Simulation summary

formula, symmetry, system, functional, remark, result
aqueous half-reaction [MoO(H2O)5]²⁺ + e⁻ ⇌ [Mo(OH)2(H2O)4]⁺, -, -, ωB97M-V/SMD//B3LYP-D4 with no outer waters and a literature proton hydration energy, this method missed its lab check; the method's mean absolute error on like measurements is 0.49 V, standard electrode potential vs SHE -0.10 V
gaseous Rh(SiH2Cl)(MeCp)Cl, -, -, ωB97X-D3(BJ), -, dipole moment 5.93 D
HfO2, Pca21, "interstitial H, in the lowest form on its migration path", r²SCAN, not checked against measurements, "relaxation volume for q = -1, EF at the VBM 3.5 Å3; relaxation volume in charge state -1 with the Fermi level at the conduction band minimum 1.7 Å3"
regular Hf-O bond near the interface of orthorhombic Hf0.5Zr0.5O2(100) on amorphous SiO2, -, "0.2 Å into the orthorhombic Hf0.5Zr0.5O2 from interface 1, total charge 0, reaction: among the atoms of Hf-O + H2O, a step that breaks Hf-O, O-Si and O-H and forms O-H", r2SCAN + transition-state theory with a kT/h prefactor, one path at one site in one model; a more direct path may be much lower; not checked against measurements, log10 of the ZPE-corrected forward rate constant in s⁻¹ at 125 °C 2.5; log10 of the ZPE-corrected forward rate constant in s⁻¹ at 400 °C 7.0; log10 of the ZPE-corrected reverse rate constant in s⁻¹ at 125 °C 5.2; log10 of the ZPE-corrected reverse rate constant in s⁻¹ at 400 °C 8.6
gas-phase abstraction Co(tmeda)Cl2 + CH3 → Co(tmeda)Cl + CH3Cl, -, tmeda: tetramethylethylenediamine, PBE0-D3(BJ)//ωB97X-D3(BJ), the same calculation in ωB97M-V missed its lab check on transition metals' reaction enthalpies, heat of reaction ΔH at 298 K 65.7 kJ mol⁻¹
oxygen interstitial defect in amorphous In-Ga-Zn oxide of metal composition In:Ga:Zn = 1:4:1, -, "peroxide-type site, coordination in charge state 0: O_a (Ga 1.92 Å, Ga 1.95 Å), O_b (Zn 2.07 Å, In 2.25 Å)", HSE06, "a learned potential made the glass; not checked against measurements, and a related check on crystals missed; a single hole may be bound too weakly; one site in one model", Ec − ε(0/-) 1.18 eV; Ec − ε(-/2-) 1.55 eV; ε(0/-) − Ev 2.02 eV; ε(-/2-) − Ev 1.64 eV
NH3(ads) on bare α-phase Al2O3(0001), -, "coverage 0.73 × 10¹⁴ cm⁻², molecular state", r2SCAN+rVV10, -, length of the shortest adsorbate-to-surface N-Al bond 1.97 Å; largest change in nitrogen-hydrogen bond length on adsorption 0.003 Å
zinc-blende GaAs, -, "interstitial Ru, charge +2, atom: Ga with 4 As at 2.40 to 2.50 Å and 1 Ru at 2.61 Å, 2.6 Å from the defect", r²SCAN, -, ground-state partial charge on gallium from Bader analysis 0.67 e; Δq_Bader(Ga) relative to the pristine bulk 0.00 e
the gas-phase dissociation MoHCl2⁺ → MoHCl⁺ (rearranged) + Cl, -, -, ωB97M-V//ωB97X-D3(BJ), not checked against measurements, E_diss at 0 K 3.15 eV
GaInZnO4, #160, "Sr replacing Ga, dopant-favourable growth limit, (Δμ_Sr, Δμ_Ga) = (-5.3, -3.76) eV with respect to the elements", r2SCAN with HSE06 band edges + a polaron self-interaction correction, not converged with the cell's size; not checked against measurements, formation energy E_f of the defect with charge 0 for a Fermi level at the top of the valence band 3.29 eV
Mg-doped wurtzite Al0.67Sc0.33N with 12.5% cation substitution and compensating N vacancies on 4.17% of N sites, -, "0 GPa, one Al26Sc16Mg6N46 quasirandom supercell, lowest of the unconstrained ferroelectric switching paths found, 48 formula units", r²SCAN, not checked against measurements; its saddle is one of uniform reversal, activation barrier for ferroelectric switching 16.2 meV per formula unit
a single Mo adatom on one layer of pseudomorphic Cu on Ru(0001), -, -, RPBE, "not checked against measurements; the adatom is metastable, as it's lower once it enters or rearranges the surface; it may sink or react before it hops; it's partly embedded in the top layer; the added element's arrangement is assumed", adatom migration barrier for hopping in the most favourable direction 0.762 eV